Task: estimate the SevenNet-l3i5 (machine-learned potential) result for AgYAl4 in Immm (remark: doubtful: it relaxed to a cell whose proportions differ from the given one's by over 8%).
Answer: formation energy from the elements -0.26 eV/atom